DFT (r2SCAN) gives the point defect O(N) (site 7 of 7) in Ti3Hf4N7 in R3m (4.76% O doping) a lattice parameter a of 3.128 Å, a cell parameter along the c axis of 53.35 Å, an average distance from the dopant site to its 6 nearest neighbors of 2.305 Å and a lattice volume change on a per-atom basis of 0.189 %.

DFT (r2SCAN) gives La2Pd3TiGe4 in C222 a lattice parameter a of 6.065 Å, a unit-cell parameter b of 6.067 Å and a cell parameter along the c axis of 10.76 Å.

DFT (PBEsol) predicts that a (110) film of YScCu (about 12 Å thick (on the ordered crystal's own axes)) has a lattice parameter a of 4.684 Å, a unit-cell parameter b of 11.75 Å, a mean nearest-neighbour distance of 2.715 Å and a thickness excluding van der Waals radii of 9.419 Å.

DFT (r2SCAN) gives the point defect Li(Cu) in CuPt2Ti in P4/mmm (on 1 of 8 sublattice sites) a lattice parameter a of 3.236 Å, a cell parameter along the c axis of 5.523 Å, an average distance from the dopant site to its 10 nearest neighbors of 2.678 Å and a lattice volume change on a per-atom basis of -0.119 %.